Simulation summary

Calculations on a Be–B defect pair (Be_Al–B_Al) in wurtzite AlN (charge 0, spin 1/2, about C1 symmetry, nucleus: Al with 4 N at 1.86 to 1.96 Å, 1.96 Å from the atom with the most spin) with DFT-HSE06 (remark: the isotropic part lacks core polarization) yield an isotropic ²⁷Al HFCC of -23.8 MHz and an axial part b of the aluminum-27 hyperfine interaction (A∥ = A_iso + 2b) of 1.02 MHz.